{"formula": "monoclinic YAl₃N₄", "sg": "Cm", "case": "Y-site Ta, an ordered alloy, with the pure elements as reservoirs", "xc": "HSE06", "remark": "a hybrid suits this metal reservoir poorly; not checked against measurements", "formation energy with Fermi level in mid gap [eV]": -0.51, "most stable charge with Fermi level in mid gap [e]": 2, "formation energy with Fermi level at valence band top (charge +2) [eV]": -4.25, "formation energy with Fermi level at valence band top (charge +1) [eV]": -1.35, "formation energy with Fermi level at valence band top (charge 0) [eV]": 1.80}
{"formula": "zinc-blende InAs", "sg": "F-43m", "case": "interstitial Pt, with the pure elements as reservoirs", "xc": "HSE06", "remark": "a lower state may be missing; a hybrid suits this metal reservoir poorly; not checked against measurements", "formation energy with Fermi level in mid gap [eV]": 1.16, "most stable charge with Fermi level in mid gap [e]": 1, "formation energy with Fermi level at valence band top (charge +1) [eV]": 0.95, "formation energy with Fermi level at valence band top (charge 0) [eV]": 1.21}
{"formula": "3R-MoS₂", "case": "S-site F, on the 3a site with 3 Mo neighbours at a mean 2.40 Å, with the pure elements as reservoirs", "xc": "r2SCAN+rVV10 with HSE06 band edges", "remark": "not checked against measurements", "formation energy with Fermi level in mid gap [eV]": -0.58, "most stable charge with Fermi level in mid gap [e]": 0.00}
{"formula": "cubic Cu₂O", "sg": "Pn3̄m", "case": "Cu-site Mo, with the pure elements as reservoirs", "xc": "HSE06", "remark": "a hybrid suits this metal reservoir poorly; not checked against measurements", "formation energy with Fermi level in mid gap [eV]": 2.61, "most stable charge with Fermi level in mid gap [e]": 0.00, "formation energy with Fermi level at valence band top (charge +2) [eV]": 1.17, "formation energy with Fermi level at valence band top (charge +1) [eV]": 1.72, "formation energy with Fermi level at valence band top (charge 0) [eV]": 2.61, "formation energy with Fermi level at valence band top (charge -1) [eV]": 4.29}
{"formula": "orthorhombic HfZrO₄", "sg": "Cmmm", "case": "As interstitial defect, with the pure elements as reservoirs", "xc": "r2SCAN with HSE06 band edges", "remark": "a lower state may be missing; the guest may have taken a host atom's site; not checked against measurements", "formation energy with Fermi level in mid gap [eV]": 3.44, "most stable charge with Fermi level in mid gap [e]": 3}
{"formula": "CuAu-ordered GaAlAs₂", "sg": "P4̄m2", "case": "Al-site B, an ordered alloy, with the pure elements as reservoirs", "xc": "rev-vdW-DF2 with HSE06 band edges", "remark": "not checked against measurements", "formation energy with Fermi level in mid gap [eV]": 1.70, "most stable charge with Fermi level in mid gap [e]": 0.00}
{"formula": "h-BN", "sg": "P6₃/mmc", "case": "N-site S, with the pure elements as reservoirs", "xc": "HSE06", "remark": "not checked against measurements", "formation energy with Fermi level in mid gap [eV]": 4.75, "most stable charge with Fermi level in mid gap [e]": 1, "formation energy with Fermi level at valence band top (charge +1) [eV]": 1.99, "formation energy with Fermi level at valence band top (charge 0) [eV]": 5.99, "formation energy with Fermi level at valence band top (charge -1) [eV]": 10.39}
{"formula": "α-GeTe", "case": "Mg interstitial defect, with the pure elements as reservoirs", "xc": "r2SCAN+rVV10 with HSE06 band edges", "remark": "a lower state may be missing; not checked against measurements", "formation energy with Fermi level in mid gap [eV]": 0.46, "most stable charge with Fermi level in mid gap [e]": 2}
{"formula": "zinc-blende GaP", "sg": "F-43m", "case": "interstitial Ru, with the pure elements as reservoirs", "xc": "HSE06", "remark": "a lower state may be missing; a hybrid suits this metal reservoir poorly; not checked against measurements", "formation energy with Fermi level in mid gap [eV]": 2.68, "most stable charge with Fermi level in mid gap [e]": 0.00, "formation energy with Fermi level at valence band top (charge +2) [eV]": 1.26, "formation energy with Fermi level at valence band top (charge +1) [eV]": 1.73, "formation energy with Fermi level at valence band top (charge 0) [eV]": 2.68, "formation energy with Fermi level at valence band top (charge -2) [eV]": 6.59}
{"formula": "m-ZrO₂", "case": "O-site B, on the 4e site with 3 Zr + 1 O neighbours at a mean 2.21 Å, with the pure elements as reservoirs", "xc": "r2SCAN with HSE06 band edges", "remark": "an unsure finite-size correction; not checked against measurements", "formation energy with Fermi level in mid gap [eV]": 3.66, "most stable charge with Fermi level in mid gap [e]": 5}
{"formula": "α-Si₃N₄", "case": "Si-site Au, on the 6c site with 4 N neighbours at a mean 1.74 Å, with the pure elements as reservoirs", "xc": "rev-vdW-DF2 with HSE06 band edges", "remark": "not checked against measurements", "formation energy with Fermi level in mid gap [eV]": 8.57, "most stable charge with Fermi level in mid gap [e]": -2}
{"formula": "diamond cubic Si", "case": "substitutional Y dopant, with the pure elements as reservoirs", "xc": "HSE06", "remark": "a hybrid suits this metal reservoir poorly; not checked against measurements", "formation energy with Fermi level in mid gap [eV]": 2.50, "most stable charge with Fermi level in mid gap [e]": -1, "formation energy with Fermi level at valence band top (charge -1) [eV]": 3.07}
{"formula": "zincblende BP", "case": "B-site Ga, with the pure elements as reservoirs", "xc": "HSE06", "remark": "not checked against measurements", "formation energy with Fermi level in mid gap [eV]": 2.04, "most stable charge with Fermi level in mid gap [e]": 0.00, "formation energy with Fermi level at valence band top (charge 0) [eV]": 2.04}
{"formula": "alpha-SnO", "case": "O-site Si, with the pure elements as reservoirs", "xc": "rev-vdW-DF2 with HSE06 band edges", "remark": "an unsure finite-size correction; not checked against measurements", "formation energy with Fermi level in mid gap [eV]": 6.54, "most stable charge with Fermi level in mid gap [e]": 0.00}
{"formula": "zincblende SiC", "case": "Si-site Zn, with the pure elements as reservoirs", "xc": "HSE06", "remark": "not checked against measurements", "formation energy with Fermi level in mid gap [eV]": 4.80, "most stable charge with Fermi level in mid gap [e]": -1, "formation energy with Fermi level at valence band top (charge +1) [eV]": 4.86, "formation energy with Fermi level at valence band top (charge 0) [eV]": 5.13, "formation energy with Fermi level at valence band top (charge -1) [eV]": 5.92, "formation energy with Fermi level at valence band top (charge -2) [eV]": 7.26}
{"formula": "2H-MoSe₂", "case": "Se-site Si, with the pure elements as reservoirs", "xc": "rev-vdW-DF2 with HSE06 band edges", "remark": "not checked against measurements", "formation energy with Fermi level in mid gap [eV]": 2.57, "most stable charge with Fermi level in mid gap [e]": -1}
{"formula": "monoclinic GaAl₇N₈", "sg": "Cm", "case": "Al-site Sb, an ordered alloy, on the 4b site with 4 N neighbours at a mean 1.89 Å, with the pure elements as reservoirs", "xc": "r2SCAN with HSE06 band edges", "remark": "an unsure finite-size correction; not checked against measurements", "formation energy with Fermi level in mid gap [eV]": 6.27, "most stable charge with Fermi level in mid gap [e]": 2}
{"formula": "rhombohedral BaTiO₃", "sg": "R3m", "case": "Ba-site C, with the pure elements as reservoirs", "xc": "rev-vdW-DF2 with HSE06 band edges", "remark": "not checked against measurements", "formation energy with Fermi level in mid gap [eV]": 6.40, "most stable charge with Fermi level in mid gap [e]": 2}
{"formula": "cubic CdS", "sg": "F4̄3m", "case": "Cd-site Ag, with the pure elements as reservoirs", "xc": "rev-vdW-DF2 with HSE06 band edges", "remark": "not checked against measurements", "formation energy with Fermi level in mid gap [eV]": 1.93, "most stable charge with Fermi level in mid gap [e]": -1}
{"formula": "fluorite CeO₂", "case": "As interstitial defect, with the pure elements as reservoirs", "xc": "HSE06", "remark": "a lower state may be missing; not checked against measurements", "formation energy with Fermi level in mid gap [eV]": 1.77, "most stable charge with Fermi level in mid gap [e]": 3, "formation energy with Fermi level at valence band top (charge +3) [eV]": -3.67, "formation energy with Fermi level at valence band top (charge +2) [eV]": -0.88, "formation energy with Fermi level at valence band top (charge 0) [eV]": 5.23, "formation energy with Fermi level at valence band top (charge -1) [eV]": 8.50}
{"formula": "wurtzite ZnO", "sg": "P63mc", "case": "interstitial Si, with the pure elements as reservoirs", "xc": "rev-vdW-DF2 with HSE06 band edges", "remark": "a lower state may be missing; an unsure finite-size correction; not checked against measurements", "formation energy with Fermi level in mid gap [eV]": -1.29, "most stable charge with Fermi level in mid gap [e]": 4}
{"formula": "α-GaN", "case": "Ga-site Sc, with the pure elements as reservoirs", "xc": "HSE06", "remark": "a hybrid suits this metal reservoir poorly; not checked against measurements", "formation energy with Fermi level in mid gap [eV]": -1.99, "most stable charge with Fermi level in mid gap [e]": 0.00, "formation energy with Fermi level at valence band top (charge 0) [eV]": -1.99}
{"formula": "cubic Y₂O₃", "case": "Au interstitial defect, with the pure elements as reservoirs", "xc": "r2SCAN with HSE06 band edges", "remark": "a lower state may be missing; not checked against measurements", "formation energy with Fermi level in mid gap [eV]": 4.45, "most stable charge with Fermi level in mid gap [e]": 1}
{"formula": "zincblende GeSi", "case": "Pd interstitial defect, with the pure elements as reservoirs", "xc": "r2SCAN with HSE06 band edges", "remark": "a lower state may be missing; not checked against measurements", "formation energy with Fermi level in mid gap [eV]": 0.95, "most stable charge with Fermi level in mid gap [e]": 0.00}
{"formula": "zincblende ZnSe", "sg": "F4̄3m", "case": "Zn-site Ag, with the pure elements as reservoirs", "xc": "rev-vdW-DF2 with HSE06 band edges", "remark": "not checked against measurements", "formation energy with Fermi level in mid gap [eV]": 1.76, "most stable charge with Fermi level in mid gap [e]": -1}
{"formula": "α-Ga₂O₃", "sg": "R3̄c", "case": "O-site Br, with the pure elements as reservoirs", "xc": "HSE06", "remark": "not checked against measurements", "formation energy with Fermi level in mid gap [eV]": 5.04, "most stable charge with Fermi level in mid gap [e]": 1, "formation energy with Fermi level at valence band top (charge +1) [eV]": 2.72}
{"formula": "2H-WS₂", "sg": "P6₃/mmc", "case": "W-site Sn, with the pure elements as reservoirs", "xc": "rev-vdW-DF2 with HSE06 band edges", "remark": "not checked against measurements", "formation energy with Fermi level in mid gap [eV]": 4.84, "most stable charge with Fermi level in mid gap [e]": -1}
{"formula": "cubic In₃AlAs₄", "sg": "P4̄3m", "case": "Ta interstitial defect, an ordered alloy, with the pure elements as reservoirs", "xc": "r2SCAN+rVV10 with HSE06 band edges", "remark": "a lower state may be missing; not checked against measurements", "formation energy with Fermi level in mid gap [eV]": 3.54, "most stable charge with Fermi level in mid gap [e]": 3}
{"formula": "wurtzite InN", "sg": "P6₃mc", "case": "Ni interstitial defect, with the pure elements as reservoirs", "xc": "r2SCAN with HSE06 band edges", "remark": "an unsure finite-size correction; a lower state may be missing; not checked against measurements", "formation energy with Fermi level in mid gap [eV]": 1.04, "most stable charge with Fermi level in mid gap [e]": 2}
{"formula": "bixbyite In₂O₃", "sg": "Ia3̄", "case": "In-site Hf, on the 24d site with 6 O neighbours at a mean 2.19 Å, with the pure elements as reservoirs", "xc": "rev-vdW-DF2 with HSE06 band edges", "remark": "not checked against measurements", "formation energy with Fermi level in mid gap [eV]": -6.64, "most stable charge with Fermi level in mid gap [e]": 1}
{"formula": "orthorhombic GeSe", "case": "Ge-site Al, with the pure elements as reservoirs", "xc": "HSE06", "remark": "not checked against measurements", "formation energy with Fermi level in mid gap [eV]": -0.24, "most stable charge with Fermi level in mid gap [e]": 0.00, "formation energy with Fermi level at valence band top (charge +1) [eV]": -0.83, "formation energy with Fermi level at valence band top (charge 0) [eV]": -0.24, "formation energy with Fermi level at valence band top (charge -1) [eV]": 0.47}
{"formula": "Al7BN8", "sg": "Cm", "case": "interstitial Mg, an ordered alloy, with the pure elements as reservoirs", "xc": "r2SCAN with HSE06 band edges", "remark": "a lower state may be missing; not checked against measurements", "formation energy with Fermi level in mid gap [eV]": 1.79, "most stable charge with Fermi level in mid gap [e]": 2}